DFT results

Within r²SCAN, interstitial F at the coincidence interface of tetragonal MoSi2(110) with Ti(0001) (areal solute density 1/0.71 nm⁻², commensurate 4:9 surface cells, θ = 0.1°, ε(Ti) = 2.8%, 2.5%) (remark: not checked against measurements; an idealized interface, with no sites tried inside the Ti; the conductor would break within itself first) is found to have a free-surface segregation energy from an interstitial site in bulk MoSi2 (negative if bound) (solute on the Ti fracture surface) of -8.21 eV.

interstitial C at the coincidence interface of tetragonal MoSi2(110) with bcc Ta(110) (areal solute density 1/1.06 nm⁻², commensurate 3:7 surface cells, θ = 24.7°, ε(Ta) = 1.4%, -3.1%) was studied in r²SCAN (remark: not checked against measurements; an idealized interface, with no sites tried inside the Ta; the conductor would break within itself first), where its free-surface segregation energy (interstitial, bulk MoSi2 reference, solute on the MoSi2 fracture face, negative = binding) equals -4.31 eV.

Within r²SCAN, tetragonal MoSi2(110)/TiN(111) CSL heterointerface (N-terminated TiN) with interstitial O (one solute atom per 0.71 nm², with TiN strained 0.9% and 0.6% to fit a 4:9 surface-cell match at 0.1° rotation) (remark: not checked against measurements; an idealized interface, with no sites tried inside the TiN; the fracture surfaces are metastable) is found to have a free-surface segregation energy (interstitial, bulk MoSi2 reference, solute on the MoSi2 fracture face, negative = binding) of -4.35 eV.

O in an interstice of the coincidence-type interphase boundary between (110)-oriented tetragonal MoSi2 and (0001)-oriented, Ta-terminated WC-type TaN (one solute atom per 0.71 nm², with TaN strained 2.8% and 2.5% to fit a 4:9 surface-cell match at 0.1° rotation) was studied in r²SCAN (remark: not checked against measurements; an idealized interface, with no sites tried inside the TaN; the host has moments that may be an artifact; the conductor would break within itself first), where its interstitial-solute segregation energy to the TaN fracture surface from bulk MoSi2 (negative for favorable segregation) equals -7.02 eV.

Within r²SCAN, interstitial N at the coincidence interface of tetragonal MoSi2(110) with β-Si3N4(0001) (one solute atom per 0.53 nm², with Si3N4 strained 3.1% and 2.8% to fit a 3:1 surface-cell match at 29.9° rotation) (remark: not checked against measurements; an idealized interface, with no sites tried inside the Si3N4; the fracture surfaces are metastable; includes a transfer of charge that parted faces wouldn't have) is found to have an interstitial-solute segregation energy to the Si3N4 fracture surface from bulk MoSi2 (negative for favorable segregation) of -2.46 eV.

Within r²SCAN, interstitial N at the coincidence interface of tetragonal MoSi2(110) with N-terminated wurtzite AlN(000-1) (one solute atom per 0.71 nm², with AlN strained -2.8% and -3.1% to fit a 4:9 surface-cell match at 0.1° rotation) (remark: not checked against measurements; an idealized interface, with no sites tried inside the AlN; the conductor would break within itself first; the fracture surfaces are metastable) is found to have a free-surface segregation energy (interstitial, bulk MoSi2 reference, solute on the MoSi2 fracture face, negative = binding) of -3.89 eV.